First-principles data

PBEsol on HSE06 geometries gives Mg on Al's site in α-Al2O3 (R-3c) (charge 0, spin 1/2, about C1 symmetry, nucleus: Al with 6 O at 1.83 to 2.05 Å, 2.05 Å from the atom with the most spin) (remark: the isotropic part lacks core polarization) an a_iso(²⁷Al) of -7.41 MHz and a ²⁷Al anisotropic hyperfine constant b (A∥ = a + 2b) of 0.38 MHz.
PBEsol on HSE06 geometries gives an As_Al center in wurtzite AlN (charge +1, spin 1/2, about Cs symmetry, nucleus: Al with 4 N at 1.87 to 1.91 Å, 1.91 Å from the atom with the most spin) (remark: this charge is never the stable one; the isotropic part lacks core polarization) an a_iso(²⁷Al) of -6.05 MHz and a ²⁷Al anisotropic hyperfine constant b (A∥ = a + 2b) of 0.72 MHz.